DFT results

[r2SCAN] a-In-Ga-O (cation ratio In:Ga = 1:2), 12 O atoms (those within 4 Å of the defect) at interstitial H (charge -1; as H on metal; nearest metals Ga at 1.5 Å, Ga at 2.1 Å, In at 2.8 Å, Ga at 2.8 Å and In at 2.9 Å) (remark: not checked against measurements; a learned potential made the glass; usually not the lowest form at this charge; without the cell's charged background, about 0.2 eV higher per unit of positive charge): initial-state ⟨EB(defect) − EB(no defect)⟩ for the O 1s level of the same atoms = -0.22 eV
[r2SCAN] a-Ga-Zn-O (cation ratio Ga:Zn = 1:1), 19 non-hydroxyl O atoms (those within 4 Å of the defect) at an O vacancy holding two H (charge +2; as one H on metal and a hydroxyl; the missing O was bonded to 2 Ga and 2 Zn; nearest metals Ga at 1.8 Å, Zn at 2.6 Å, Zn at 2.9 Å, Ga at 3.0 Å and Zn at 3.1 Å) (remark: not checked against measurements; a learned potential made the glass; without the cell's charged background, about 0.2 eV higher per unit of positive charge): initial-state ⟨EB(defect) − EB(no defect)⟩ for the O 1s level of the same atoms = 0.12 eV